Computed values

Si(001)-2×1 with H background coverage around the reaction site and one Ga surface atom at the nearest like site not bonded to that site, reaction SiH2Cl2(g) → SiH2Cl* + Cl* (dissociative adsorption) at the two atoms of one dimer (bare Si and bare Si), hydrogen-free gallium atom, 2.36 nm² lateral cell
functional: r2SCAN+rVV10
transition-state interatomic distance of the Si–Si bond made in the reaction: 3.08 Å
d(Cl–Si) at the TS (bond formed): 2.44 Å
TS bond length of the Si–Cl bond that is cleaved: 2.15 Å
lower-bound estimate of the transition structure's imaginary frequency: 41 cm-1

Sb-doped wurtzite GaN with Sb on 33.3% of cation sites, cell and ions relaxed to zero stress, single Ga32Sb16N48 SQS cell
functional: r2SCAN+rVV10
Q_Bader(Ga), mean: 1.64 e
Q_Bader(Sb), mean: 1.51 e
Q_Bader(N), mean: -1.60 e

zinc-blende Si0.5Ge0.5, vacancy–B complex (V_Si–B_Ge), atomically ordered alloy, global-minimum geometry for each charge state q
functional: HSE06
remark: the spin is unsure; not checked against measurements
Fermi level above EV at which the stable charge state changes between 0 and -1, for a hydrostatic volume change of -1.5%: 0.435 eV
Fermi level above EV at which the stable charge state changes between 0 and -1, for a hydrostatic volume change of +1.5%: 0.439 eV
defect level (0/-1) above Ev with -2% biaxial strain in the (001) plane, in the energetically preferred orientation: 0.492 eV
defect level (0/-1) above Ev with +2% biaxial strain in the (001) plane, in the energetically preferred orientation: 0.330 eV
defect level E(0/-1) − Ev in the most stable orientation, uniaxially stressed along [110] to -1% strain: 0.462 eV
defect level E(0/-1) − Ev in the most stable orientation, uniaxially stressed along [110] to +1% strain: 0.423 eV

indium phosphide (InP) (space group F-43m), under (111)[11-2] shear, all other stress components relaxed
functional: r2SCAN
strain along the plane normal under 21% shear: -0.4 %
strain along the plane normal under 24.5% shear: -0.6 %
strain along the plane normal under 28% shear: -0.9 %
strain along the plane normal under 31.5% shear: -1.3 %
strain along the plane normal under 35% shear: -1.7 %
strain along the plane normal under 38.5% shear: -2.1 %

N on O's site in amorphous InGaZnO4 of low density (4.75 g/cm³), at an O site originally bonded to Ga at 1.81 Å, In at 2.05 Å, In at 2.21 Å, Fermi level at the conduction band minimum, against ½N2 and ½O2
functional: HSE06
remark: a learned potential made the glass; not checked against measurements, and a related check on crystals missed; one site in one model; may include the glass's own relaxation
energy required to form the defect in charge state +1: 6.09 eV
energy required to form the defect in charge state -1: 3.62 eV

platinum adatom on free-standing single-layer phosphorene
functional: HSE06
stable charge state at midgap Fermi level: 0.00 e
only thermodynamically stable charge state: 0.00 e

beta-silicon nitride, B–B complex (B_Si–B_Si), charge -1, spin 1/2, about Cs symmetry, nucleus: Si with 4 N at 1.73 to 1.76 Å, 3.28 Å from the atom with the most spin, mean of 4 alike
functional: HSE06
remark: the isotropic part lacks core polarization
²⁹Si principal hyperfine coupling constant (smallest in magnitude): 1.64 MHz
middle principal silicon-29 HFC value by magnitude: 3.24 MHz
largest-magnitude principal value of the ²⁹Si hyperfine tensor: 3.30 MHz

gas-phase ion-pair formation e⁻ + WCl5(NHMe2) → WCl5⁻ + HNMe2⁺ + e⁻
functional: PBE0-D3(BJ)//ωB97X-D3(BJ)
remark: not checked against measurements
thermochemical onset at 0 K: 6.06 eV

reaction Ir(acac)3* → Ir(CH3C(O)CC(CH3)O)(acac)2* + H* on Ir(111) precovered with 3.7 NH per nm², 1.61 nm² cell, acac: acetylacetonate
functional: harmonic transition-state theory on r2SCAN+rVV10//rev-vdW-DF2
remark: the same calculation in rev-vdW-DF2 missed its lab check on clean surfaces' barriers; the layer rearranges into a higher form than its reference, and a lower one may exist; the search may have missed a lower arrangement of the layer; any barrier to entering the layer is left out; may be too fast, as any rise to the separated fragments isn't counted
log₁₀ of the reaction probability per gas-surface collision at 300 °C, without blocking by the layer: 0.0

aqueous conversion of [Ce(C6H5O7)(H2O)6] (capped square antiprismatic, doublet, ligand bound by 1 alcohol OH and 2 carboxyl O, protonated at coordinated alcohol O) to [Ce(C6H5O7)(H2O)5] (dodecahedral, doublet, ligand bound by 1 alcohol OH and 2 carboxyl O, protonated at coordinated alcohol O), balanced by liquid water; ligand, in any protonation state: citrate
functional: ωB97M-V/SMD//B3LYP-D4 with no outer waters
remark: not checked against measurements
ΔG° at 25 °C: -3.1 kJ/mol

wurtzite GaN with Be on 12.5% of the cation sites and Ti on 12.5% of the cation sites, stress-free, one quasi-random Ga36Be6Ti6N48 cell, single domain
functional: LDA
remark: not checked against measurements
elastic constant C11: 340 GPa
elastic constant C12: 140 GPa
elastic constant C13: 116 GPa
elastic constant C33: 333 GPa
elastic constant C44: 89 GPa

amorphous SiO2 with 4.1×10¹⁴ OH/cm², reaction O-H* + RuCp2 → O-Ru(C5H5)* + CpH (RuCp2 = bis(cyclopentadienyl)ruthenium) at a full inhibitor layer of bis(dimethylamino)dimethylsilane (bound by SiMe2(NMe2)2 + H* → SiC4H12N* + C2H7N; 2.1 per nm²), A = 1.45 nm² per cell
functional: HSE06-D3(BJ)//r2SCAN+rVV10
remark: not checked against measurements; an unconfirmed saddle; one patch of a glass that a learned potential made; the slab has a lower form
ΔETS (vs. separated reactants): 1.90 eV
transition-state energy relative to the adsorbed state: 2.68 eV
TS energy on the inhibited surface relative to that on the uninhibited surface, each at its best site: 1.13 eV

Ga-substituted NiSi2(111) (Si-terminated, one Si → Ga, site depth 4.6 Å)
functional: rev-vdW-DF2
h_Ga above the clean-surface top atomic plane: -4.60 Å
Ga off-centering distance: 0.02 Å
Ga–Ni nearest-neighbour distance: 2.42 Å
Ga–Si nearest-neighbour distance: 2.71 Å
partial charge on Ga from Bader analysis: 0.42 e
largest host-lattice atomic displacement u_max: 0.08 Å

baddeleyite-type hafnia, substitutional Pb on the Hf site (Pb_Hf), charge -2, atom: Pb with 7 O at 2.25 to 2.55 Å, part of the defect
functional: PBEsol ΔSCF on r2SCAN geometries
remark: such values missed their lab check, which had only other elements; the frozen core may make Pb's shifts too large
Pb 4f binding energy minus that of lead substituting for hafnium in charge state 0: -1.66 eV

splitting of chemisorbed CH3CH2CH2C into adsorbed CH3CH2CHC and a hydrogen adatom on Si-terminated C54-type TiSi2(111)
functional: rev-vdW-DF2
breaking C-H bond distance at the TS: 2.18 Å
magnitude of the imaginary frequency at the transition state in the rigid-slab approximation: 173 cm-1
q_ads(TS), net Bader charge: -2.11 e
change in forward activation energy on including zero-point energy: -0.11 eV

YNiIn2 (space group Cmcm), crystal structure from r2SCAN, cell edges a, c, b in order of increasing length
functional: LAK + Boltzmann transport with a constant relaxation time
remark: the same calculation in r2SCAN missed its lab check on Hall coefficients for a constant mean free path
ordinary low-field Hall coefficient RH for B ∥ a at 295 K (negative for electrons): 1.43 ×10⁻¹⁰ m³/C
weak-field ordinary Hall coefficient at 295 K with the magnetic field along the b axis: 2.79 ×10⁻¹⁰ m³/C
ordinary part of the weak-field Hall coefficient at 295 K for H//c (RH < 0 if electron-like): 4.22 ×10⁻¹⁰ m³/C
orientation-averaged normal Hall coefficient at 295 K (low field, negative for n-type conduction): 2.81 ×10⁻¹⁰ m³/C

ruthenium (Ru) (space group P6_3/mmc), (4-1-30) face, miscut from (10-10), no reconstruction, short first interlayer spacing on the terrace, lowest-energy step-edge termination (PBEsol), minimum coordination number 7 at Ru
functional: r2SCAN+rVV10 on rescaled PBEsol geometries
remark: not checked against measurements; run without spin, though a magnetic state lies lower
E_vac − EF: 4.7 eV
expt.: Ru (hexagonal close packed, P63/mmc): work function 4.71 eV

HfF4 (amorphous), reaction Hf* + 4 F* + 3 SiBr4(g) → Hf vacancy + HfFBr3(g) + 3 SiFBr3(g) at a top Hf atom (originally bonded to 6 F), surface area of 1.39 nm² per cell
functional: ωB97M-V//r2SCAN+rVV10
remark: r2SCAN+rVV10 missed its lab check on which materials etch; one site of one small amorphous model
ΔE_overall per atom removed: 2.02 eV

In2O3 in the amorphous state, In atom (bonded to 6 O; 3.72 Å from the defect) at an O vacancy (charge 0; the missing O was bonded to 4 In; nearest metals In at 1.8 Å, In at 2.0 Å, In at 2.6 Å, In at 3.0 Å and In at 3.7 Å)
functional: r2SCAN
remark: such values missed their lab check, which had only other elements; a learned potential made the glass; it may ionize in a larger cell
¹¹⁵In NMR quadrupolar coupling parameter C_Q: 161 MHz
EFG asymmetry parameter η: 0.42

stack of MoSe2, MoSe2 and WSe2 (bottom to top) in AbA CaC BcB stacking, stacking order: bottom → top, anions: uppercase, in-plane lattices: strained to match
functional: HSE06 on r2SCAN+rVV10 geometries
remark: not checked against measurements
calculated E_gap: 1.6 eV

gas-phase reaction TaH5 + HF → TaH4F + H2
functional: ωB97M(2)//PBE0-D3(BJ)
molar enthalpy of reaction, Δ_rH_m, at 298 K: -226.9 kJ/mol

wurtzite ZnO (space group P63mc), Mn on Zn's site, in its lowest form at each charge
functional: HSE06
remark: not checked against measurements
Fermi level above EV at which the stable charge state changes between +2 and +1, for a hydrostatic volume change of -1.5%: 0.145 eV
Fermi level above EV at which the stable charge state changes between +2 and +1, for a hydrostatic volume change of +1.5%: 0.241 eV
Fermi level above EV at which the stable charge state changes between +2 and +1, with -2% biaxial strain in the (001) plane: 0.045 eV
Fermi level above EV at which the stable charge state changes between +2 and +1, with +2% biaxial strain in the (001) plane: 0.274 eV
defect level E(+2/+1) − Ev in the most stable orientation, uniaxially stressed along [100] to -1% strain: 0.164 eV
defect level E(+2/+1) − Ev in the most stable orientation, uniaxially stressed along [100] to +1% strain: 0.195 eV

organosilicate glass (SiCOH) with one methyl group to three Si (modelled as Si30C10O55H30), one Cl2 molecule, at one cell's bottleneck, in a ring of 13 Si and 13 O atoms, centred 1.66 Å from the nearest atom of the undisturbed glass, closest contact Cl to H 2.61 Å
functional: r2SCAN+rVV10
remark: not checked against measurements; the glass is a bond-switching model; a lower path may be missing
ETS − E_gas for permeation (TS: highest point of the easiest path through the glass, gas: free-gas reference state): 0.65 eV
Ea for diffusion (highest transition state on the easiest route through the glass vs. the most stable site): 1.20 eV
ZPE correction to the activation energy of permeation: 0.03 eV

gas-phase reaction WCl5(NEt2) → WCl5 + NEt2
functional: a collision-limit estimate on PBE0-D3(BJ)
remark: not checked against measurements; spin-orbit coupling is treated only roughly
upper limit of log10 k∞ (k∞ in s⁻¹) at 200 °C: -1.1
upper limit of log10 k∞ (k∞ in s⁻¹) at 300 °C: 2.5
upper limit of log10 k∞ (k∞ in s⁻¹) at 400 °C: 5.1